Calculated properties

We ran GGA-PBE on a sheet of Y2C2IBr (remark: doubtful: it includes the strain energy of another functional's geometry) and found that its mixing energy relative to isostructural YCI and YCBr sheets is 0.264 meV per atom.